First-principles data

formula & case & theory & CQ(⁶⁹Ga) [MHz] & spin-up minus spin-down electron count in the atom's Voronoi cell [electrons] \\
\hline
α-gallium mononitride & lithium–scandium complex (Li_Ga–Sc_Ga), charge -1, spin 1/2, about C1 symmetry, nucleus: Ga with 4 N at 1.93 to 1.95 Å, 1.94 Å from the atom with the most spin, the lower in isotropic coupling's size of 2 such & DD-PBE0 on HSE06 geometries & 13.4 & -0.005 \\